Simulation summary

tetragonal Hf0.5Zr0.5O2:Ti (P42/nmc, Ti at 6.25% of cations), clamped to the polar phase's (111) plane at +2% biaxial strain, in its own lowest orientation, one quasi-random Hf15Zr15Ti2O64 cell / r2SCAN+rVV10 (remark: the tetragonal cell is distorted, and is tetragonal only on average) / effective coordination number of Ti: 5.0 / mean bond length of Ti: 1.934 Å / effective coordination number of Hf: 6.1 / mean bond length of Hf: 2.108 Å / effective coordination number of Zr: 6.7 / mean bond length of Zr: 2.152 Å
BaTiO3 with the perovskite structure, (110) film at -2% biaxial strain, space group Amm2 / r2SCAN+rVV10 (remark: not checked against measurements) / effective coordination number of Ti: 5.4 / largest displacement of Ti from its ideal site: 0.16 Å / largest displacement of O from its ideal site: 0.02 Å
Ti-doped m-ZrO2 (P21/c), 6.25 cat% Ti, clamped to the polar phase's (001) plane at +2% biaxial strain, in its own lowest orientation, one quasi-random Zr30Ti2O64 cell / r2SCAN+rVV10 / effective coordination number of Ti: 5.4 / mean bond length of Ti: 1.990 Å / effective coordination number of Zr: 6.7 / mean bond length of Zr: 2.137 Å / effective coordination number of O: 3.4 / mean bond length of O: 2.130 Å
perovskite (SrTiO3)_4 cell with 2 H inserted interstitially and 1 of the Sr sites left empty, lowest arrangement found, stress-free, space group Cm / r2SCAN+rVV10 (remark: not checked against measurements) / effective coordination number of Ti: 5.2 / largest displacement of Ti from its ideal site: 0.22 Å / largest displacement of O from its ideal site: 0.39 Å / mean bond length of H: 0.967 Å / shortest bond of H: 0.967 Å / effective coordination number of H: 1
RP-structured Ca2TiO4, (001) film at 0% biaxial strain, space group Pbca / r2SCAN+rVV10 (remark: not checked against measurements) / effective coordination number of Ti: 6 / largest displacement of Ti from its ideal site: 0.00 Å / largest displacement of O from its ideal site: 0.38 Å
tetragonal ZrO2:Ti (P42/nmc, Ti at 9.38% of cations), stress-free, one quasi-random Zr29Ti3O64 cell / r2SCAN+rVV10 / effective coordination number of Ti: 4.3 / mean bond length of Ti: 1.886 Å / effective coordination number of Zr: 6.5 / mean bond length of Zr: 2.145 Å / effective coordination number of O: 3.1 / mean bond length of O: 2.114 Å
tetragonal ZrO2:Ti (P42/nmc, Ti at 12.5% of cations), clamped to the polar phase's (111) plane at 0% biaxial strain, in its own lowest orientation, one quasi-random Zr28Ti4O64 cell / r2SCAN+rVV10 (remark: the tetragonal cell is distorted, and is tetragonal only on average) / effective coordination number of Ti: 4.7 / mean bond length of Ti: 1.912 Å / effective coordination number of Zr: 6.4 / mean bond length of Zr: 2.137 Å / effective coordination number of O: 3.0 / mean bond length of O: 2.101 Å
Ga-doped rutile TiO2 with 2 Ga replacing Ti and 1 O vacancy per 8 formula units, lowest arrangement found, (110) film clamped to the lattice of MoO2, space group P1 / r2SCAN+rVV10 (remark: not checked against measurements; for one orientation of the dopants) / effective coordination number of Ti: 5.1 / largest displacement of Ti from its ideal site: 0.30 Å / largest displacement of O from its ideal site: 0.21 Å
polar orthorhombic (Pca21) Hf0.5Zr0.5O2 with Ti on 12.5% of the cation sites, (111) film at 0% biaxial strain, one quasi-random Hf14Zr14Ti4O64 cell / r2SCAN+rVV10 / effective coordination number of Ti: 6.0 / mean bond length of Ti: 2.011 Å / effective coordination number of Hf: 6.7 / mean bond length of Hf: 2.126 Å / effective coordination number of Zr: 6.7 / mean bond length of Zr: 2.139 Å
(111) superlattice composed of the perovskites SrTiO3 and SrZrO3, 3 and 1 cation planes in turn, stress-free, space group P-1 / r2SCAN+rVV10 (remark: not checked against measurements) / effective coordination number of Ti: 6 / largest displacement of Ti from its ideal site: 0.04 Å / mean bond length of Zr: 2.068 Å / shortest bond of Zr: 2.063 Å / effective coordination number of Zr: 6 / largest displacement of Zr from its ideal site: 0.00 Å
a (001) superlattice of anatase TiO2 and GeO2, 2 and 2 cation planes in turn, stress-free, space group P21/m / r2SCAN+rVV10 (remark: not checked against measurements) / effective coordination number of Ti: 5.9 / largest displacement of Ti from its ideal site: 0.04 Å / largest displacement of O from its ideal site: 0.15 Å